Calculated properties

- o-hafnia (Pca21, No. 29), point defect La_Hf, charge +1, spin 1, about C1 symmetry, nucleus: Hf with 7 O at 2.02 to 2.23 Å, 2.19 Å from the atom with the most spin: PBEsol on HSE06 geometries (remark: a lower, rearranged state exists; the defect's images may have set the spin's place; the electron may be partly the host's own; the isotropic part lacks core polarization) ¹⁷⁷Hf isotropic hyperfine parameter a_iso -8.75 MHz, ¹⁷⁷Hf anisotropic hyperfine parameter b (A∥ = a + 2b) -0.20 MHz
- HZO (HfZrO4) (Pc, No. 7), C_O–Sr_Hf complex, polar orthorhombic phase, Hf and Zr in alternate (001) planes, charge +1, spin 1/2, on the O site with 2 Hf and 2 Zr at a mean 2.19 Å, about C1 symmetry, nucleus: Hf with 6 O at 2.04 to 2.18 Å and 1 C at 2.36 Å, 2.36 Å from the atom with the most spin: r2SCAN on HSE06 geometries (remark: this charge is never the stable one; the isotropic part lacks core polarization) ¹⁷⁷Hf isotropic hyperfine parameter a_iso 0.20 MHz, ¹⁷⁷Hf anisotropic hyperfine parameter b (A∥ = a + 2b) 3.59 MHz
- hexagonal germania, point defect Hf_Ge, charge +1, spin 1/2, about C1 symmetry, nucleus: Hf with 4 O at 1.90 to 2.11 Å, part of the defect, 2.11 Å from the atom with the most spin: r2SCAN on HSE06 geometries (remark: the isotropic part lacks core polarization) ¹⁷⁷Hf isotropic hyperfine parameter a_iso -27.9 MHz, ¹⁷⁷Hf anisotropic hyperfine parameter b (A∥ = a + 2b) -0.60 MHz
- hexagonal La2O3 (P-3m1), Hf on La's site next to a vacancy of O, charge -3, spin 1, on the O site with 4 La at a mean 2.39 Å, about Cs symmetry, nucleus: Hf with 3 O at 2.04 Å, part of the defect, 3.44 Å from the atom with the most spin: DD-PBE0 on HSE06 geometries (remark: hardly checked against measurements for such a metal; the ground state is unsure; the isotropic part lacks core polarization) ¹⁷⁷Hf isotropic hyperfine parameter a_iso -76.6 MHz, ¹⁷⁷Hf anisotropic hyperfine parameter b (A∥ = a + 2b) -3.25 MHz
- HfSiO4 (I41/amd), Si on Hf's site next to Si on Hf's site, charge -1, spin 1/2, about C1 symmetry, nucleus: Hf with 8 O at 2.06 to 2.31 Å, 3.19 Å from the atom with the most spin: r2SCAN on HSE06 geometries (remark: this charge is never the stable one; the isotropic part lacks core polarization) ¹⁷⁷Hf isotropic hyperfine parameter a_iso 1.23 MHz, ¹⁷⁷Hf anisotropic hyperfine parameter b (A∥ = a + 2b) 0.16 MHz
- α-aluminum oxide (R-3c, No. 167), Hf_Al–La_Al complex, charge 0, spin 1/2, about C3 symmetry, nucleus: Hf with 6 O at 2.06 to 2.11 Å, part of the defect and with the most spin: r2SCAN on HSE06 geometries (remark: hardly checked against measurements for such a metal; the orbital term is left out, and may be large; the isotropic part lacks core polarization) ¹⁷⁷Hf isotropic hyperfine parameter a_iso 23.1 MHz, ¹⁷⁷Hf anisotropic hyperfine parameter b (A∥ = a + 2b) 6.33 MHz
- cubic yttria (Ia-3, No. 206), Hf_Y–O_i complex, charge 0, spin 1/2, on the Y site with 6 O at a mean 2.28 Å, about C1 symmetry, nucleus: Hf with 7 O at 2.11 to 2.23 Å, part of the defect, 2.11 Å from the atom with the most spin: HSE06 (remark: this charge is never the stable one; the isotropic part lacks core polarization) ¹⁷⁷Hf isotropic hyperfine parameter a_iso -25.8 MHz, ¹⁷⁷Hf anisotropic hyperfine parameter b (A∥ = a + 2b) -0.81 MHz
- m-zirconium dioxide, Ga_Zr–Hf_Zr complex, charge 0, spin 1/2, about C1 symmetry, nucleus: Hf with 7 O at 2.04 to 2.27 Å, part of the defect, 5.76 Å from the atom with the most spin: PBEsol on HSE06 geometries (remark: a lower, rearranged state exists; the isotropic part lacks core polarization) ¹⁷⁷Hf isotropic hyperfine parameter a_iso -0.52 MHz, ¹⁷⁷Hf anisotropic hyperfine parameter b (A∥ = a + 2b) 0.00 MHz